At the PBEsol+D3(BJ)-ATM level, UPd2Al3 (P6/mmm) (remark: not the ground state) shows a shear sound speed (polycrystalline) of 2.968 km/s and a Debye temperature from elastic constants of 385.6 K.

According to SevenNet-l3i5 (machine-learned potential), ordered ScTe₀.₅Se₀.₅ (Cm, #8) has a shear sound speed (polycrystalline) of 2.441 km/s and a Debye temperature from elastic constants of 284.6 K.

At the r2SCAN meta-GGA level, Ni₂Co₄Al₃ (P3̄m1, #164) shows a shear sound speed (polycrystalline) of 3.182 km/s and a Debye temperature from elastic constants of 469.1 K.

According to DFT (PBEsol), Cd₂SnS₃ (C2/c, #15) has a shear sound speed (polycrystalline) of 2.340 km/s and a Debye temperature from elastic constants of 282.6 K.

At the PET-OMat-S (machine-learned potential) level, CoPdZrSi₂ (C2, #5) shows a shear sound speed (polycrystalline) of 3.141 km/s and a Debye temperature from elastic constants of 426.3 K.

According to DFT (PBEsol), Ca₂AgBiSe₄ (P2/m, #10) has a shear sound speed (polycrystalline) of 2.084 km/s and a Debye temperature from elastic constants of 237.4 K.

At the r2SCAN meta-GGA level, ZrMnNi₆ (P4/mmm, #123) shows a shear sound speed (polycrystalline) of 3.199 km/s and a Debye temperature from elastic constants of 463.6 K.

At the r2SCAN meta-GGA level, CdMgSeTe (Pmn2₁, #31) (lattice fixed to that of HgMgSeTe) shows a shear sound speed (polycrystalline) of 1.840 km/s and a Debye temperature from elastic constants of 196.2 K.

At the DFT (PBEsol) level, As3N5 (C2/c) shows a shear sound speed (polycrystalline) of 3.331 km/s and a Debye temperature from elastic constants of 443.9 K.

As measured, Pd (Fm-3m) has a transverse speed of sound of 1900 m/s (fcc) and a Debye temperature of 275 K (fcc, calorimetric, approximate). At the r2SCAN meta-GGA level, fcc palladium shows a shear sound speed (polycrystalline) of 1.873 km/s and a Debye temperature from elastic constants of 255.9 K.

According to PBEsol+D3, anticotunnite lithium sulfide has a shear sound speed (polycrystalline) of 4.071 km/s and a Debye temperature from elastic constants of 562.0 K.

At the MACE-MPA-0 (machine-learned potential) level, MoRuIrO₆ (P3̄m1, #164) (P3̄m1 ordered phase, 33% dissimilar pairs) (remark: not the ground state) shows a shear sound speed (polycrystalline) of 3.598 km/s and a Debye temperature from elastic constants of 554.7 K.

At the r2SCAN meta-GGA level, Nb4W2CoCu (R-3m) shows a shear sound speed (polycrystalline) of 2.533 km/s and a Debye temperature from elastic constants of 336.0 K.

At the r2SCAN meta-GGA level, La₂Ni₃MnGa₄ (P4̄m2, #115) shows a shear sound speed (polycrystalline) of 1.897 km/s and a Debye temperature from elastic constants of 243.2 K.

At the DFT (PBEsol) level, WCo (Pmma, #51) shows a shear sound speed (polycrystalline) of 2.623 km/s and a Debye temperature from elastic constants of 376.0 K.

At the MACE-MPA-0 (machine-learned potential) level, MgZrPd₂ (I4̄m2, #119) shows a shear sound speed (polycrystalline) of 1.829 km/s and a Debye temperature from elastic constants of 235.1 K.